r²SCAN+rVV10 gives Ge2 Mn1 [I4/mcm, no. 140] a formation energy of 0.01 eV atom⁻¹.

MACE-MPA-0 (machine-learned potential) gives Zr2Ta3Ir [P63/mmc] a formation energy of -0.30 eV atom⁻¹.